DFT results

Within r2SCAN+rVV10 with HSE06 band edges, tetragonal GeO₂(110) deposited on orthorhombic Ba₃P₄(110) is found to have an Ev(GeO₂) - Ev(Ba₃P₄) of -3.44 eV and an Ec(GeO₂) - Ec(Ba₃P₄) of -0.76 eV. Within r2SCAN+rVV10 with HSE06 band edges, rhombohedral Ba₂NF(101̄4) deposited on cubic SrO(100) is found to have an Ev(Ba₂NF) - Ev(SrO) of 2.14 eV and an Ec(Ba₂NF) - Ec(SrO) of -0.79 eV. Within r2SCAN+rVV10 with HSE06 band edges, tetragonal LaCuOS(001) deposited on tetragonal Ca₄P₂O(001) is found to have an Ev(LaCuOS) - Ev(Ca₄P₂O) of -0.61 eV and an Ec(LaCuOS) - Ec(Ca₄P₂O) of 0.21 eV. rhombohedral InGaZnO₄(112̄0) deposited on cubic CsCl(110) was studied in r2SCAN+rVV10 with HSE06 band edges, where its Ev(InGaZnO₄) - Ev(CsCl) equals 0.74 eV and its Ec(InGaZnO₄) - Ec(CsCl) equals -2.86 eV.